Computed values

3-cation-layer unsupported (101) slab of anatase TiO$_{2}$ (space group I41/amd), bare by LDA on r²SCAN+rVV10 geometries (remark: not checked against measurements; these methods wrongly put other TiO2 phases below rutile) → relative energy E$_{rel}$ (bulk P42/mnm rutile = 0) 270.5 meV per cation, E$_{rel}$ of the parent bulk (ref. bulk rutile, P42/mnm) -35.8 meV per cation